rutile TiO2 with 1 Hf for Ti in 8 formula units, (110) film at +2% biaxial strain, space group Cm, the ideal rutile cell's axes a ≤ b by DFT (PBEsol) (remark: the same calculation in PBEsol on the r2SCAN+rVV10 structure missed its lab check; for one orientation of the dopants) → electronic dielectric constant along a 6.38, high-frequency dielectric constant along b 6.38, optical dielectric constant along the c axis 7.68
aqueous Si–N cleavage of the Si(NH₂)₂F-N(SiH₃)₂ cluster model of SiN_x with water as the reactant and H₃PO₄ as the promoter, 3 further explicit waters, etchant at 1 mol/L, associative path by ωB97M-V/SMD//B3LYP-D4 (remark: this method missed its lab check) → electronic energy of the sixth intermediate relative to the separated reactants (adduct) -149.2 kJ/mol, electronic energy of the seventh transition state relative to the separated reactants (Si-N breaks) -121.8 kJ/mol, electronic energy of the post-reaction complex with respect to the separated reactants -169.0 kJ mol⁻¹
polar orthorhombic (Pca21) Hf0.5Zr0.5O2 with Mg on 3.12% of the cation sites and compensating vacancies on 1.56% of the O sites, (111) film at +2% biaxial strain, one quasi-random Zr16Hf15MgO63 cell, uniform polarization reversal with oxygen crossing the cation planes, through Pbcm by r²SCAN+rVV10 → volume per cation site at the transition state 33.76 Å^3, calculated VBM–CBM gap (at the transition state) 3.98 eV
Mo(110)-(2×1) with 0.5 ML of O in threefold hollow sites, O atom (in C5O5W; bonded to C, and to Mo of the surface) of reacted W(CO)6 (split into C5O5W (on Mo and O) and CO (on Mo)), coverage 0.89 per nm² by PBEsol ΔSCF on r²SCAN+rVV10 geometries (remark: its lab check passed, but had no case like this; other products may be lower) → O 1s core-level binding energy relative to E_F (calibrated against one experimental peak) 532.36 eV
Ru(0001)-(2×2)-O surface (0.25 ML, hcp sites), reaction AlMe3 → AlMe2* + Me* (dissociative adsorption), 1.01 nm² cell by RPBE//r²SCAN+rVV10 (remark: not checked against measurements) → reaction energy relative to the separated reactants -0.39 eV
hydroxylated monoclinic ZrO2(-111), with 4.5 bridging OH per nm², etch step *Zr + *OH + HF(g) + NH3(g) → *Zr-F + H2O(g) + NH3(g) (HF turning OH into H2O, with NH3 as the proton's relay), 1.33 nm² cell by RPBE//r²SCAN+rVV10 (remark: not checked against measurements) → coadsorption energy of the two molecules before reaction (negative = bound) -1.09 eV, net reaction energy including product desorption, relative to the separated reactants -0.70 eV, reaction energy to the adsorbed products, referenced to the separated reactants, excluding desorption -1.58 eV, desorption energy (E_des) of both product molecules 0.88 eV
amorphous SiO2 on rutile SnO2(101), O atom (bonded to 1 Si at 1.69 Å and 2 Sn at 2.05 to 2.08 Å; 0.7 Å into the rutile SnO2 from the interface) in a stack by PBEsol ΔSCF on HSE06 geometries (remark: atoms' shifts narrowly missed their lab check; one small model of the interface) → core-level O 1s binding-energy shift (relative to the mean line inside the rutile SnO2) 0.99 eV, initial-state part of the O 1s shift (relative to the mean line inside the rutile SnO2) 0.41 eV, final-state (screening) part of the O 1s shift (relative to the mean line inside the rutile SnO2) 0.58 eV
gas-phase dissociative electron attachment e⁻ + InH2(OMe) → InH2 + OCH3⁻ by ωB97M-V//ωB97X-D3(BJ) (remark: not checked against measurements) → thermodynamic threshold energy at 0 K 1.83 eV